{"compound": "Cu2CdSnO4", "space_group": "C2/m", "system": "(001)-plane biaxial strain: +1.5%, cell clamped out of plane", "method": "HSEsol", "calculated minimum vertical band gap [eV]": 1.560}
{"compound": "NbWSe2Te2", "space_group": "P-6m2", "system": "-1.5% strain applied along the [11-20] axis", "method": "rev-vdW-DF2", "cell volume per atom [A^3/atom]": 23}
{"compound": "AgScPBr", "space_group": "R3m", "system": "using the KScPBr cell parameters", "method": "GGA-PBE", "static k value": 15}
{"compound": "InAl2As2Bi", "space_group": "P3m1", "method": "PET-OMAD-S (machine-learned potential)", "heat of formation [eV atom⁻¹]": -0.1}